compound & space group & case & method & remark & total magnetic moment per cell [Bohr magnetons] & maximum local spin moment [Bohr magnetons] \\
\hline
AuBa$_{2}$P & R$\bar{3}$m, No. 166 & neutral V$_{P}$, 28 atoms/cell & r²SCAN+D3(BJ)-ATM & doubtful: the moment doesn't fit the electron count, so bands are partly filled on this k-mesh & 1.25 & 0.022 \\